DFT results

Calculations on ThAsS (P4/nmm, tetragonal) with r²SCAN yield a net magnetic moment μ of 0.0 μB per atom.
Calculations on YbRh6Si4 (P-6m2) with r²SCAN yield a net magnetic moment μ of 0.0 μB per atom.
Calculations on NiZrTiN2 (I4mm, tetragonal) with r²SCAN yield a net magnetic moment μ of 0.0 μB per atom.
With r²SCAN, we obtain for Ba2NdBiO6 (C2/m, monoclinic) (remark: 4f moments left out) a net magnetic moment μ of 0.0 μB per atom.
Calculations on Os2AlSi (P4/mmm) with r²SCAN yield a net magnetic moment μ of 0.0 μB per atom.
With r²SCAN, we obtain for Mg6Ta2CdC (P-3m1, trigonal) a net magnetic moment μ of 0.0 μB per atom.
Calculations on Dy3Pt4Ga4 (Immm, orthorhombic) with r²SCAN (remark: 4f moments left out) yield a net magnetic moment μ of 0.0 μB per atom.
With r²SCAN, we obtain for Hf2Hg (I4/mmm, tetragonal) a net magnetic moment μ of 0.0 μB per atom.
With r²SCAN, we obtain for TeS7 (Cm, monoclinic) a net magnetic moment μ of 0.0 μB per atom.
With r²SCAN+rVV10, we obtain for LaRhSi2 (Cmcm, orthorhombic) a net magnetic moment μ of 0.0 μB per atom.
With r²SCAN, we obtain for Tc3As7 (R3) a net magnetic moment μ of 0.0 μB per atom.
With HSE, we obtain for Li3CoF5 (P3) a net magnetic moment μ of 0.1 μB per atom.